DFT results

1. TaF₅/ε-TaN(101̄1) (N-terminated surface): rev-vdW-DF2 (remark: this method missed its lab check; some starts fell apart, so it may be short-lived) adsorption energy, with more negative values meaning stronger binding -3.34 eV, formation energy relative to Ta(s), HF(g) and H₂(g) -8.66 eV
2. gaseous TaO(OMe)3: PBE0-D3(BJ) total dipole moment 1.30 D, ε_HOMO -8.19 eV, calculated H-L gap 7.88 eV, ZPE 337.1 kJ mol⁻¹, standard-state entropy at 298 K 466 J/(mol K), strongest IR band position (harmonic) 1165 cm⁻¹
3. reaction cyclo[C(C(C)(CH3))CCC(C)CHCH]* → CH3C(C)C(CC)CHCHCC* on Ru(0001): harmonic transition-state theory on rev-vdW-DF2 (remark: this method missed its lab check on barriers) log10 k_fwd (s⁻¹) at 200 °C 5.1, log10 k_fwd (s⁻¹) at 300 °C 6.5, log10 k_fwd (s⁻¹) at 400 °C 7.6, log10 of the reverse rate coefficient in s⁻¹ at 300 °C 4.5
4. single Cl-for-Co substitution 3.8 Å under the mixed Co–Si termination of CoSi₂(110): rev-vdW-DF2 Cl height above the topmost atoms of the clean surface -3.62 Å, Cl displacement from the ideal lattice site 0.17 Å, shortest Cl–Si distance 2.61 Å, QTAIM charge of Cl -0.81 e, largest atomic displacement in the host lattice 0.53 Å